Computed values

[r²SCAN molecular dynamics] HfO2, recoiling Hf atom, monoclinic baddeleyite structure, axes a < b < c, β = 99°, bonded to 7 O, 192-atom cell at 0 K, kicked along [0.39 -0.19 -1], 57° from pointing at a bonded neighbour, on a line that passes 1.2 Å from the O atom 3.5 Å ahead: greatest kinetic energy of any other atom (after a recoil of 11.9 eV) = 0.9 eV, greatest kinetic energy of any other atom (after a recoil of 14.3 eV) = 1.4 eV, greatest kinetic energy of any other atom (after a recoil of 17.2 eV) = 1.9 eV, greatest kinetic energy of any other atom (after a recoil of 20.6 eV) = 2.5 eV, greatest kinetic energy of any other atom (after a recoil of 24.8 eV) = 3.2 eV, greatest kinetic energy of any other atom (after a recoil of 29.7 eV) = 3.8 eV
[HSEsol] alpha-alumina [R3̄c], zirconium–magnesium defect pair (ZrAl–MgAl), in its lowest form at each charge (remark: not checked against measurements): lowest principal value of the elastic dipole (positive if it expands the crystal) (charge 0) = 19.9 eV, middle principal value of the elastic dipole (positive if it expands the crystal) (charge 0) = 23.7 eV, highest principal value of the elastic dipole (positive if it expands the crystal) (charge 0) = 25.9 eV